{"compound": "4H-CSi", "system": "W atom occupying a Si lattice site (W_Si), 4H structure, k site of the Si sublattice, charge state 0, 2S = 2, n_def = 1e20 cm⁻³, isotropic average", "method": "r2SCAN + T-matrix and Boltzmann transport", "remark": "this method missed its lab check; leaves out scattering by the defect's spin or reorientation", "lattice thermal conductivity suppression (1 − κ_L/κ_L,0) at 300 K [%]": 68, "defect-induced thermal resistivity at 300 K [m K/kW]": 5.0}